Task: estimate the PBEsol+D3(BJ) result for C4H5BrClN3 (space group P-1, #2) (at 1 GPa).
Answer: calculated minimum direct band gap 2.240 eV

Task: estimate the PBEsol result for SrMg2Sb2O8 (space group R-3, #148) (+0.75% isotropic strain within the (0001) plane).
Answer: calculated minimum direct band gap 1.855 eV

Task: estimate the PBEsol result for ordered Cd0.75Mg0.25S0.75Se0.25 (space group Amm2, #38).
Answer: calculated minimum direct band gap 1.104 eV

Q: What does mBJ give for CaSnO3 (calcium tin oxide) (space group P4/mbm, #127)?
A: The calculated minimum direct band gap is 4.237 eV.

Task: estimate the mBEEF result for MgIn2O4 (magnesium indium oxide) (space group Cmce, #64).
Answer: calculated minimum direct band gap 1.360 eV

Q: What does HSE06 give for Ag3PSe4 (space group Pmn21, #31) (-0.8% isotropic strain within the (100) plane) (remark: doubtful: this method may have relaxed the cell to another structure than the given one)?
A: The calculated minimum direct band gap is 1.409 eV, the strain energy is 0.850 meV atom⁻¹ and the average of the two in-plane principal stresses (tension taken as positive) is -0.548 GPa.

Q: What does HSE06 give for BaAs2O6 (space group C2/c, #15)?
A: The calculated minimum direct band gap is 4.885 eV.

Q: What does PBEsol give for Y3AlO6 (space group R3, #146) (at 9 GPa)?
A: The calculated minimum direct band gap is 4.663 eV.

Task: estimate the B3LYP result for ordered CdS0.25Te0.75 (space group R3m, #160).
Answer: calculated minimum direct band gap 1.411 eV

Task: estimate the WC result for PdHgF6 (space group R-3, #148).
Answer: calculated minimum direct band gap 1.680 eV

Task: estimate the N12-SX result for Li3ClI2 (space group Imm2, #44).
Answer: calculated minimum direct band gap 5.284 eV

Q: What does mBEEF give for CdPbCl6 (space group R-3, #148)?
A: The calculated minimum direct band gap is 1.348 eV.